Computed values

Q: What does DFT (r2SCAN) give for Cl_Cu at the (112)[1$\bar{1}$0] symmetric tilt grain boundary in θ-CuAl$_{2}$ (substituting for Cu 1.3 Å from the boundary plane, one solute atom per 0.83 nm²) (remark: not checked against measurements; the solute relaxes over 1 Å off that site)?
A: The segregation energy from a substitutional site in bulk CuAl2 (negative if bound) is -0.84 eV.